| crystal | system | functional | remark | VBM relative to the vacuum level above [eV] | EC − E_vac,top [eV] |
|---|---|---|---|---|---|
| 5-layer stack of WSe2 in AbA BcB CbC AcA CbC stacking | anion positions in capital letters, lowest atomic plane first | optB86b-vdW | not checked against measurements | -5.065 | -3.989 |